Calculated properties

Ta2Ni3S8 (space group Pbam)
functional: r²SCAN
√⟨u_a²⟩ of Ni at 298 K: 0.082 Å
√⟨u_b²⟩ of Ni at 298 K: 0.081 Å
Ni c-axis RMS displacement at 298 K: 0.080 Å
√⟨u_a²⟩ of Ta at 298 K: 0.074 Å
√⟨u_b²⟩ of Ta at 298 K: 0.076 Å
Ta c-axis RMS displacement at 298 K: 0.065 Å

Sr3Cu2Fe2O5S2 (space group I4/mmm)
functional: r²SCAN
Sr c-axis RMS displacement at 298 K: 0.102 Å
u_rms,⊥c(Sr, 298 K): 0.085 Å
Cu c-axis RMS displacement at 298 K: 0.124 Å
u_rms,⊥c(Cu, 298 K): 0.137 Å
Fe c-axis RMS displacement at 298 K: 0.071 Å
u_rms,⊥c(Fe, 298 K): 0.069 Å

Ni3(AsO4)2 (space group P-1)
functional: r2SCAN+U
√⟨u_a²⟩ of Ni at 298 K: 0.072 Å
√⟨u_b²⟩ of Ni at 298 K: 0.073 Å
Ni c-axis RMS displacement at 298 K: 0.082 Å
√⟨u_a²⟩ of As at 298 K: 0.060 Å
√⟨u_b²⟩ of As at 298 K: 0.060 Å
As c-axis RMS displacement at 298 K: 0.065 Å

Tb3ONSe2 (space group C2/m)
functional: r²SCAN
√⟨u_a²⟩ of Tb at 298 K: 0.074 Å
√⟨u_b²⟩ of Tb at 298 K: 0.069 Å
Tb c-axis RMS displacement at 298 K: 0.074 Å
√⟨u_a²⟩ of O at 298 K: 0.076 Å
√⟨u_b²⟩ of O at 298 K: 0.077 Å
O c-axis RMS displacement at 298 K: 0.081 Å

Na2Mg2RuH8 (space group Pbam)
functional: r²SCAN
√⟨u_a²⟩ of Na at 298 K: 0.121 Å
√⟨u_b²⟩ of Na at 298 K: 0.117 Å
Na c-axis RMS displacement at 298 K: 0.177 Å
√⟨u_a²⟩ of Mg at 298 K: 0.111 Å
√⟨u_b²⟩ of Mg at 298 K: 0.091 Å
Mg c-axis RMS displacement at 298 K: 0.092 Å

InGa2MoO6 (space group C2/c)
functional: r2SCAN+U
√⟨u_a²⟩ of Mo at 298 K: 0.063 Å
√⟨u_b²⟩ of Mo at 298 K: 0.058 Å
Mo c-axis RMS displacement at 298 K: 0.055 Å
√⟨u_a²⟩ of O at 298 K: 0.083 Å
√⟨u_b²⟩ of O at 298 K: 0.078 Å
O c-axis RMS displacement at 298 K: 0.072 Å

K2Be(C2O4)2 (space group Pnma)
functional: r²SCAN
√⟨u_a²⟩ of C at 298 K: 0.127 Å
√⟨u_b²⟩ of C at 298 K: 0.128 Å
C c-axis RMS displacement at 298 K: 0.121 Å
√⟨u_a²⟩ of O at 298 K: 0.146 Å
√⟨u_b²⟩ of O at 298 K: 0.152 Å
O c-axis RMS displacement at 298 K: 0.139 Å

YAgTeSe (space group P21)
functional: r2SCAN+rVV10
√⟨u_a²⟩ of Ag at 298 K: 0.180 Å
√⟨u_b²⟩ of Ag at 298 K: 0.150 Å
Ag c-axis RMS displacement at 298 K: 0.149 Å
√⟨u_a²⟩ of Y at 298 K: 0.103 Å
√⟨u_b²⟩ of Y at 298 K: 0.103 Å
Y c-axis RMS displacement at 298 K: 0.105 Å